Simulation summary

Si: the Si(001) surface with 2 As, 1 P and 1 H added, structure fa274f / PBEsol / E − E_start: 1.05 eV